compound, space group, case, functional, remark, result
coesite (silica), -, ε_biax = +2.4% in the (100) plane, non-SCC DFTB (tight binding), -, "ΔE vs. the undeformed cell 8.318 meV per atom; average in-plane normal stress (+ tensile, − compressive) 5.409 GPa"
monoclinic Be1 Cd1 Se1 Te3 Zn2, "Pm, monoclinic", -, r²SCAN, -, calculated lowest direct bandgap 1.315 eV
Pt2B, Fm-3m, -, MS-B86bl, -, enthalpy of formation -0.3 eV atom⁻¹
tetragonal Cu1 Pd1 Ti1, "I4mm, tetragonal", -, GGA-PBEsol, without LO-TO splitting, maximum zone-center phonon frequency (no LO-TO splitting) 253 cm⁻¹
trigonal As8 Ga9 N1, "P31m, trigonal", ε_biax = +1.6% in the (10-10) plane, r²SCAN, -, volume per atom 22 Å³/atom
Mo3Ru2Ni, P-6m2, -, vdW-DF-cx, -, DOS within ~0.2 eV of E_F 0.869 states/eV per atom
Ba3SrGa4Si4, P-6m2, "-2.25% uniaxial strain along [0001], other dimensions held", r²SCAN, without LO-TO splitting, maximum zone-center phonon frequency (no LO-TO splitting) 356 cm⁻¹
Pt2AgGa2, P-3m1, -, HISS, -, volume per atom 17 Å³/atom